CaAuGe (P-62m)
functional: LAK
remark: doubtful: it includes the strain energy of another functional's geometry
energy of formation: -0.52 eV/atom